Simulation summary

Crystal & Case & Method & Remark & Result \\
\hline
a-In–Ga–Zn–O with cation ratio In:Ga:Zn = 1:3:6 & Zn atom (bonded to 5 O at 1.94 to 2.22 Å), pristine, quenched model 7 & DFT (r2SCAN) & such values missed their lab check; a learned potential made the glass & ⁶⁷Zn quadrupole coupling C_Q (eQV_zz/h) -16.4 MHz; quadrupole asymmetry parameter η 0.59 \\
a-In–Ga–Zn–O with cation ratio In:Ga:Zn = 1:1:4 & Zn atom (bonded to 4 O; 2.60 Å from the defect) at interstitial H (charge -1; as a hydroxyl; nearest metals Ga at 2.5 Å, Zn at 2.6 Å, Zn at 2.6 Å, Zn at 2.9 Å and Ga at 2.9 Å) & HSE06 on r2SCAN geometries & such values missed their lab check; a learned potential made the glass; it may ionize in a larger cell; metals trap two of the electrons, and in HSE06 such forms are almost never as stable as charge +1 & ⁶⁷Zn quadrupole coupling C_Q (eQV_zz/h) 27.2 MHz \\
amorphous In-Ga-Zn oxide (In:Ga:Zn = 2:3:1) & Zn atom (bonded to 5 O; 2.63 Å from the defect) at interstitial H (charge -1; as H on metal; nearest metals In at 1.8 Å, Ga at 1.9 Å, In at 2.5 Å, Zn at 2.6 Å and In at 3.2 Å) & LAK on r2SCAN geometries & such values missed their lab check; a learned potential made the glass; usually not the lowest form at this charge & ⁶⁷Zn quadrupole coupling C_Q (eQV_zz/h) -5.3 MHz \\
non-crystalline In-Zn oxide of metal composition In:Zn = 1:3 & Zn atom (bonded to 4 O; 3.83 Å from the defect) at an O vacancy (charge +2; the missing O was bonded to 2 In and 1 Zn; nearest metals In at 2.4 Å, In at 2.4 Å, Zn at 2.7 Å, Zn at 3.0 Å and Zn at 3.4 Å) & LAK on r2SCAN geometries & such values missed their lab check; a learned potential made the glass & ⁶⁷Zn quadrupole coupling C_Q (eQV_zz/h) -32.3 MHz \\
non-crystalline In-Zn oxide of metal composition In:Zn = 1:5 & Zn atom (bonded to 4 O at 1.93 to 2.09 Å), pristine, quenched model 6 & DFT (r2SCAN) & such values missed their lab check; a learned potential made the glass & ⁶⁷Zn quadrupole coupling C_Q (eQV_zz/h) -16.9 MHz; quadrupole asymmetry parameter η 0.48 \\
amorphous In-Ga-Zn oxide (In:Ga:Zn = 3:1:1) & Zn atom (bonded to 4 O; 3.98 Å from the defect) at an O vacancy (charge +2; the missing O was bonded to 3 In and 1 Zn; nearest metals In at 2.5 Å, In at 2.6 Å, Zn at 2.7 Å, In at 2.9 Å and In at 3.4 Å) & HSE06 on r2SCAN geometries & such values missed their lab check; a learned potential made the glass & ⁶⁷Zn quadrupole coupling C_Q (eQV_zz/h) 19.3 MHz \\
non-crystalline Ga-Zn oxide of metal composition Ga:Zn = 5:1 & Zn atom (bonded to 3 O and 1 H; to 4 O without the defect; 1.73 Å from the defect) at an O vacancy holding two H (charge 0; as two H on metals; the missing O was bonded to 2 Ga and 1 Zn; nearest metals Ga at 1.7 Å, Ga at 1.9 Å, Zn at 2.0 Å, Ga at 3.0 Å and Ga at 3.2 Å) & LAK on r2SCAN geometries & such values missed their lab check; a learned potential made the glass & ⁶⁷Zn quadrupole coupling C_Q (eQV_zz/h) 24.6 MHz \\
amorphous In-Ga-Zn oxide (In:Ga:Zn = 2:1:3) & Zn atom (bonded to 4 O at 1.86 to 2.09 Å), defect-free, quenched sample 3 & DFT (r2SCAN) & such values missed their lab check; a learned potential made the glass & ⁶⁷Zn quadrupole coupling C_Q (eQV_zz/h) -27.7 MHz; quadrupole asymmetry parameter η 0.49 \\
non-crystalline Ga-Zn oxide of metal composition Ga:Zn = 1:5 & Zn atom (bonded to 4 O; to 3 O without the defect; 3.82 Å from the defect) at interstitial H (charge -1; as H on metal; nearest metals Zn at 1.6 Å, Zn at 1.8 Å, Zn at 3.0 Å, Zn at 3.0 Å and Zn at 3.2 Å) & DFT (r2SCAN) & such values missed their lab check; a learned potential made the glass; usually not the lowest form at this charge & ⁶⁷Zn quadrupole coupling C_Q (eQV_zz/h) 16.7 MHz; quadrupole asymmetry parameter η 0.82 \\
non-crystalline In-Zn oxide of metal composition In:Zn = 1:1 & Zn atom (bonded to 4 O; 3.83 Å from the defect) at interstitial H (charge -1; as a hydroxyl; nearest metals Zn at 2.6 Å, Zn at 2.6 Å, In at 2.7 Å, In at 2.7 Å and Zn at 3.0 Å) & HSE06 on r2SCAN geometries & such values missed their lab check; a learned potential made the glass; it may ionize in a larger cell; metals trap two of the electrons, and in HSE06 such forms are almost never as stable as charge +1; includes a lasting rearrangement of the glass & ⁶⁷Zn quadrupole coupling C_Q (eQV_zz/h) -18.1 MHz \\
non-crystalline In-Zn oxide of metal composition In:Zn = 1:2 & Zn atom (bonded to 5 O; to 4 O without the defect; 2.68 Å from the defect) at an O vacancy holding two H (charge +2; as one H on metal and a hydroxyl; the missing O was bonded to 2 In and 2 Zn; nearest metals Zn at 1.9 Å, In at 2.4 Å, Zn at 2.7 Å, In at 2.7 Å and Zn at 3.1 Å) & DFT (r2SCAN) & such values missed their lab check; a learned potential made the glass; the sign means little, as η is near 1 & ⁶⁷Zn quadrupole coupling C_Q (eQV_zz/h) -22.7 MHz; quadrupole asymmetry parameter η 0.93 \\
a-In–Ga–Zn–O with cation ratio In:Ga:Zn = 3:1:2 & Zn atom (bonded to 5 O; to 6 O without the defect; 3.79 Å from the defect) at an O vacancy holding one H (charge -1; as H on metal; the missing O was bonded to 3 In; nearest metals In at 1.9 Å, In at 2.2 Å, In at 2.2 Å, Zn at 3.5 Å and Zn at 3.5 Å) & LAK on r2SCAN geometries & such values missed their lab check; a learned potential made the glass; it may ionize in a larger cell; metals trap two of the electrons, and in HSE06 such forms are almost never as stable as charge +1; includes a lasting rearrangement of the glass & ⁶⁷Zn quadrupole coupling C_Q (eQV_zz/h) 21.8 MHz \\